First-principles data

According to r2SCAN with HSE06 band edges, the Ba_La defect in NbLaBa2O6 in C2/m (in the growth that favours it most) has an E_form (EF at midgap) of 0.11 eV.
According to r2SCAN with HSE06 band edges, the Pb_Zn defect in GaInZnO4 in R3m (in the growth that favours it most) (remark: further charges may be stable) has an E_f(q = +1, EF = E_VBM) of -0.60 eV.
According to r2SCAN with HSE06 band edges, the Cl_O defect in GaSr2BaO4F in I4/mcm (in the growth that favours it most) has an E_form (EF at midgap) of 1.55 eV.
At the r2SCAN with spin–orbit coupling level, hexagonal GeSb4Te7 (remark: The undoped crystal's own electrons and holes change the coefficient by 10 μV/K or more up to 10¹⁸ per cm³ at 300 K, up to 10¹⁹ at 600 K and up to 10²⁰ at 900 K, and the second set's often at heavier doping and lower temperature too. Those values hang on the gap, and on giving electrons and holes the same relaxation time. r2SCAN usually makes a gap too narrow. HSE06 gives these bands a gap of 0.10 eV) shows an intrinsic Seebeck coefficient along the a axis at 600 K of 46 μV K⁻¹, an intrinsic Seebeck coefficient along the a axis at 900 K of 39 μV K⁻¹ and a Seebeck coefficient Sc of the undoped material at 600 K of 269 μV K⁻¹.
According to r2SCAN with spin–orbit coupling, C14 Mn2Ta has an orbital moment of Ta for c-axis magnetisation of 0.015 μ_B and a Ta orbital moment for magnetization along [120] of 0.012 μ_B.
At the HSE06 with spin–orbit coupling level, PtAgAsS2 in Cmc2_1 shows a σ/τ (undoped, 300 K) of 2.7e-06 ×10¹⁸ per Ω m s.
At the r2SCAN level, thenardite (Na2SO4) in Fddd (at 300 K) shows a frequency below which phonons contribute 50% of κL of 70 cm-1 and a frequency below which phonons contribute 90% of κL of 168 cm-1.
At the r2SCAN+rVV10 level, a Tl(0001)/SnO(001) stack shows a film–substrate separation of 3.10 angstrom.
At the r2SCAN with spin–orbit coupling level, CrSbS2 in R-3m shows an orbital moment of Cr for c-axis magnetisation of -0.014 μ_B and an orbital moment of Cr for a-axis magnetisation of -0.017 μ_B.
According to r2SCAN with spin–orbit coupling, Y2CaTe4 in P2/m (remark: The undoped crystal's own electrons and holes change the coefficient by 10 μV/K or more up to 10¹⁹ per cm³ at 900 K, and the second set's often at heavier doping and lower temperature too. Those values hang on the gap, and on giving electrons and holes the same relaxation time. r2SCAN usually makes a gap too narrow. HSE06 gives these bands a gap of 0.90 eV) has an undoped Seebeck coefficient α at 900 K (scattering rate ∝ DOS) of -9 μV K⁻¹.
According to r2SCAN, the 193Ir Mössbauer spectrum of Sn2IrCa8 in C2/m has a Mössbauer quadrupole splitting of iridium of 1.09 mm/s, a principal EFG component Vzz at the Ir site of 6.53 ×10²¹ V/m² and an electric field gradient asymmetry η at the iridium nucleus of 0.72.
According to r2SCAN, InAu6Pt in Amm2 has a principal EFG component Vzz at the Pt site of 5.02 ×10²¹ V/m² and an electric field gradient asymmetry η at the platinum nucleus of 0.49.
According to r2SCAN with spin–orbit coupling, GaCr3C2 in P6_3/mmc has an anisotropy constant K of -0.28 MJ/m³ and a magnetic anisotropy ΔE of -0.038 meV per magnetic atom.
At the HSE06 level, the Sn 3d5/2 XPS peak of alpha-SnO shows an EB referred to the Fermi level of 483.55 eV.
At the r2SCAN with HSE06 band edges level, the Si_V defect in wakefieldite (VYO4) (in the growth that favours it most) (remark: further charges may be stable) shows an E_f(q = 0, EF = E_VBM) of 1.44 eV and an E_f(q = -1, EF = E_VBM) of 3.00 eV.
At the r2SCAN level, RuUSi in Pnma shows a minimum ruthenium–silicon bond distance d_min of 2.44 angstrom and a minimum uranium–ruthenium bond distance d_min of 2.93 angstrom.
According to r2SCAN, Al2IrRhCo2Mn2 in P-4m2 has a principal EFG component Vzz at the Ir site of 0.72 ×10²¹ V/m², an electric field gradient asymmetry η at the iridium nucleus of 0.00, a magnitude of CQ(Ir) of 14.2 MHz and a highest ν_NQR(Ir) of 7.08 MHz.
According to r2SCAN with HSE06 band edges, the La_Ba defect in cubic double perovskite WMgBa2O6 (in the growth that favours it most) (remark: further charges may be stable) has an E_f(q = +1, EF = E_VBM) of -3.28 eV and an E_f(q = 0, EF = E_VBM) of 0.38 eV.
According to r2SCAN, the 193Ir Mössbauer spectrum of IrLaSrO6 in P-31c has a Mössbauer quadrupole splitting of iridium of 1.33 mm/s, a principal EFG component Vzz at the Ir site of 8.61 ×10²¹ V/m² and an electric field gradient asymmetry η at the iridium nucleus of 0.00.
According to HSE06 with spin–orbit coupling, holes in Sr2GeTe2S2 in P2_1/m has a Seebeck coefficient at 300 K and a carrier concentration of 1e+21 cm⁻³ of 21 μV K⁻¹.
At the r2SCAN with spin–orbit coupling level, ReTl2Cl6 in Fm-3m shows an orbital moment of Re for c-axis magnetisation of -0.107 μ_B, an orbital moment of Cl for c-axis magnetisation of 0.009 μ_B, a Re orbital moment for magnetization along [110] of -0.109 μ_B and a Cl orbital moment for magnetization along [110] of 0.009 μ_B.
At the r2SCAN with HSE06 band edges level, the Mg_Tm defect in TmRbO2 in R-3m (in the growth that favours it most) shows an E_form (EF at midgap) of 0.28 eV.
According to HSE06 with spin–orbit coupling, holes in Sr4BaTe5 in I4/mmm has a Seebeck coefficient at 600 K and a carrier concentration of 1e+18 cm⁻³ of 552 μV K⁻¹, a Seebeck coefficient at 600 K and a carrier concentration of 1e+19 cm⁻³ of 356 μV K⁻¹, a Seebeck coefficient at 600 K and a carrier concentration of 1e+20 cm⁻³ of 172 μV K⁻¹ and a Seebeck coefficient at 600 K and a carrier concentration of 1e+21 cm⁻³ of 54 μV K⁻¹.
According to r2SCAN, IrY3S2 in I4/mmm has a principal EFG component Vzz at the Ir site of 23.5 ×10²¹ V/m², an electric field gradient asymmetry η at the iridium nucleus of 0.00, a magnitude of CQ(Ir) of 463 MHz and a highest ν_NQR(Ir) of 231 MHz.
According to r2SCAN, the 197Au Mössbauer spectrum of SnGa2Au2 in P6_3/mmc has a Mössbauer quadrupole splitting of gold of -0.46 mm/s, a principal EFG component Vzz at the Au site of -4.34 ×10²¹ V/m² and an electric field gradient asymmetry η at the gold nucleus of 0.00.
At the r2SCAN+U shifted to the HSE06 gap level, CeO2H2Cl in P2_1/m shows a direct absorption edge (α = 1 μm⁻¹) of 4.39 eV, a calculated optical absorption onset relative to Eg of 0.09 eV, a direct absorption edge (α = 10 μm⁻¹) of 7.32 eV, a direct optical absorption coefficient α at λ = 589 nm of 0.00 per μm and an ideal solar cell efficiency for a 0.5 μm thick absorber with direct absorption only of 0.0 %.
According to HSE06 with spin–orbit coupling, an In0.125Al0.6875Ga0.1875N/AlN heterostructure on AlN(0001) has a conduction band step from the first layer to the second layer of 1.127 eV and a calculated band gap Eg of the first layer of 4.100 eV.
At the r2SCAN level, OsAgNaCl6 in P-31c shows an electric field gradient asymmetry η at the sodium nucleus of 0.36, a principal EFG component Vzz at the Ag site of -2.39 ×10²¹ V/m² and an electric field gradient asymmetry η at the silver nucleus of 0.35.
At the r2SCAN level, the 193Ir Mössbauer spectrum of Cs3LiIrO4 in C2/c shows a Mössbauer quadrupole splitting of iridium of 7.97 mm/s, a principal EFG component Vzz at the Ir site of 51.6 ×10²¹ V/m² and an electric field gradient asymmetry η at the iridium nucleus of 0.12.
At the HSE06 with spin–orbit coupling level, Zn2GeSiP4 in I-4 shows a Seebeck coefficient Sc of the undoped material at 900 K of 1 μV K⁻¹.
At the r2SCAN with spin–orbit coupling level, MnNa2Br2Cl2 in Cmmm shows a Mn orbital magnetic moment (spin quantization axis along [0.17 1 0]) of 0.013 μ_B and an orbital moment of Mn for c-axis magnetisation of 0.008 μ_B.
According to r2SCAN with spin–orbit coupling, Cu4FeSc5 in P4/mmm has an anisotropy constant K of -0.26 MJ/m³ and a magnetic anisotropy ΔE of -0.27 meV per magnetic atom.